Formula & Functional & Remark & E_th (thermochemical, 0 K) [eV] \\
\hline
gas-phase dissociative ionization e⁻ + Te(NH2)(NEt2) → Te(NH2)⁺ + NEt2 + 2 e⁻ & r2SCAN-D4//ωB97X-D3(BJ) & not checked against measurements; a ground state's spin is unsure & 9.65 \\